First-principles data

Fe_6 cluster on the bare WC(0001) surface with W as the outermost layer, lowest form found, unreacted with the surface by RPBE (remark: the same calculation in r2SCAN+rVV10 missed its lab check; a larger cell may hold a lower, longer shape) -> cluster binding energy per atom vs. separated adatoms on the surface (positive = bound) 0.26 eV, binding energy of one atom to the rest of the adsorbed cluster, relative to an isolated adatom (positive if bound) 0.41 eV, formation energy per metal atom (reference: bulk metal) 0.30 eV, E_b = (E_slab + n E_atom − E_cluster/slab)/n 3.97 eV, energy cost of dividing into two surface-bound clusters with 4 and 2 atoms 0.61 eV, energy cost of dividing into two surface-bound clusters with 3 and 3 atoms 0.63 eV
Zn_6 cluster on monolayer MoSe2, lowest form found, unreacted with the surface by HSE06+D3(BJ)//r²SCAN+rVV10 (remark: the same calculation in r2SCAN+rVV10 missed its lab check; a larger cell may hold a lower, longer shape) -> cluster binding energy per atom vs. separated adatoms on the surface (positive = bound) 0.18 eV, E_b = (E_slab + n E_atom − E_cluster/slab)/n 0.62 eV, energy cost of dividing into two surface-bound clusters with 4 and 2 atoms 0.89 eV
a 5-atom Zn cluster on θ-TaN(0001), with a full layer of NH in the places of the next N, lowest form found, unreacted with the surface by r²SCAN+rVV10 (remark: this method missed its lab check; a larger cell may hold a lower, longer shape; the program warned about an electronic state; the slab's magnetism may be an artefact; an idealized termination) -> cluster binding energy per atom vs. separated adatoms on the surface (positive = bound) 0.46 eV, binding energy of one atom to the rest of the adsorbed cluster, relative to an isolated adatom (positive if bound) 0.63 eV, formation energy per metal atom (reference: bulk metal) 1.02 eV, E_b = (E_slab + n E_atom − E_cluster/slab)/n 0.67 eV
cluster of 4 niobium atoms on the otherwise adsorbate-free (110) face of rutile TiO2, lowest form found, unreacted with the surface by HSE06+D3(BJ)//r²SCAN+rVV10 (remark: the same calculation in r2SCAN+rVV10 missed its lab check; rests on an intact structure that is metastable against reacting with the surface; the program warned about an electronic state; depends on the slab's thickness) -> cluster binding energy per atom vs. separated adatoms on the surface (positive = bound) 1.31 eV, E_b = (E_slab + n E_atom − E_cluster/slab)/n 5.49 eV, energy cost of dividing into two surface-bound clusters with 2 and 2 atoms 2.45 eV